Computed values

compound, space group, functional, net spin moment [μB per atom]
Ti2MnAu, P4/mmm, r²SCAN, 0.00
Sc5Mn2Al4, #55, r²SCAN, 0.55
CsCuNpS3, #63, r2SCAN+rVV10, 0.50
Ba2Pu2O7, #74, r2SCAN+U, 0.55
NaScBr3, #2, r2SCAN+rVV10, 0.00
NbNiRhGa, #119, r²SCAN, 0.26
Cs2TlBaBr6, P21/c, r2SCAN+rVV10, 0.00
Ba2MnPdO6, #166, r2SCAN+U, 0.00
MnPS4, #12, r2SCAN+rVV10, 0.00
EuBi2, #141, r2SCAN+rVV10, 0.00
Sr4SnSbO, Cmcm, r2SCAN+rVV10, 0.00
Cs2YPu3O12, C2/m, r²SCAN, 0.28
Mn2Fe3Sb(PO4)6, #146, r2SCAN+U, 0.14
RbPdNp2S4, #63, r²SCAN, 0.88
Ce4Mn4O11, Pm, r2SCAN+U, 0.21
Y5Co2Te2, #63, r2SCAN+rVV10, 0.02